First-principles data

PBEsol ΔSCF on r2SCAN+rVV10 geometries predicts that a surface Zr atom (bonded to 6 O, and to F of the adsorbate; 1.2 Å below the adsorbate-free surface's top heavy atom) beside intact adsorbed SF6 on pristine monoclinic ZrO2(-111) (surface coverage 0.75 nm⁻²) (remark: its lab check passed, but had no case like this; its calibration, in a metal, may not carry over; less sure for a transition metal in a compound) has a core-level Zr 3d5/2 binding energy (from the vacuum level of the adsorbate-free surface, calibrated to one measured line) of 186.60 eV.